| formula | space group | case | method | formation enthalpy [eV/atom] | lab value |
|---|---|---|---|---|---|
| lutetium oxychloride (LuOCl) | P4/nmm | - | optB86b-vdW | -3.21 | LuOCl (phase not stated): formation enthalpy -227 kcal/mol, or -3.28 eV/atom (298 K) |
| Ba2PdTeO6 | Fm-3m | - | DFT-r2SCAN | -1.91 | - |
| titanium diphosphide (TiP2) | Pnma | treated as non-magnetic | DFT-r2SCAN | -0.88 | - |
| DyPt2Sb | P63/mmc | - | DFT-PBE | -0.94 | - |
| ZrCCl8 | P-1 | treated as non-magnetic | r2SCAN+rVV10 | -1.20 | - |
| tin(II) fluoride (SnF2) | P4_12_12 | - | DFT-PBE | -2.26 | SnF2 (monoclinic, C2/c): formation enthalpy -649 kJ/mol |
| Rb3TeBr | R3c | - | r2SCAN+rVV10 | -1.42 | - |
| CdNaRbSe2 | Cccm | - | r2SCAN+rVV10 | -1.13 | - |
| Ta6Mg3O11 | P-3m1 | treated as non-magnetic | DFT-r2SCAN | -2.62 | - |
| PdPtI4 | C2/c | - | r2SCAN+rVV10 | -0.19 | - |
| rubidium calcium tantalate (RbCa2Ta3O10) | P4/mmm | - | DFT-PBE | -2.88 | - |
| Ag3Co2F10 | P-1 | - | DFT-r2SCAN | -1.74 | - |
| TlTaWO6 | Imma | - | DFT-r2SCAN | -2.44 | - |
| Sb2Te2Se | P21/m | - | r2SCAN+rVV10 | -0.17 | - |
| MoFe4Li2O8 | C2/m | - | r2SCAN+U | -1.76 | - |
| Fe4KGeO8 | P3 | - | DFT-r2SCAN | -1.68 | - |
| lithium ytterbium oxide (LiYbO2) | C2/m | - | DFT-r2SCAN | -2.89 | - |
| LuK3Br6 | R3 | - | r2SCAN0 | -2.12 | - |
| SnZrSeS2 | Pnma | - | r2SCAN+rVV10 | -1.26 | - |
| dicalcium ferrite (Ca2Fe2O5) | C2 | - | r2SCAN+U | -2.34 | Ca2Fe2O5 (Pnma): formation enthalpy -2124.2 kJ/mol (298 K) |
| K2FeVO5 | P21 | - | r2SCAN+U | -2.16 | - |
| BiGa2Au | P-3m1 | - | DFT-PBE | -0.10 | - |
| FeNiRb2O4 | I-4 | - | DFT-PBE | -1.27 | - |
| CaHBO3 | P2_1 | - | DFT-HSE06 | -2.48 | - |